{"formula": "RhOBr", "sg": "Pmmn", "xc": "optB86b-vdW", "net magnetization [μ_B/atom]": 0.00}
{"formula": "ordered Na0.5Li0.5Sb", "sg": "P21/c", "xc": "r2SCAN+rVV10", "net magnetization [μ_B/atom]": 0.00}
{"formula": "SiC9", "sg": "Pnnm", "xc": "r2SCAN+rVV10", "net magnetization [μ_B/atom]": 0.00}
{"formula": "MgZn2P2", "sg": "P-3m1", "xc": "r²SCAN", "net magnetization [μ_B/atom]": 0.00}
{"formula": "Tl3Sc3Te2Se4", "sg": "C2/m", "xc": "r²SCAN", "net magnetization [μ_B/atom]": 0.00}
{"formula": "Zr2NiOsSb2", "sg": "P-4m2", "xc": "r²SCAN", "net magnetization [μ_B/atom]": 0.00}
{"formula": "ScIrSb", "sg": "F-43m", "xc": "r2SCAN+rVV10", "net magnetization [μ_B/atom]": 0.00}
{"formula": "In4Al4SnSiTe8", "sg": "P-4", "xc": "r2SCAN+rVV10", "net magnetization [μ_B/atom]": 0.00}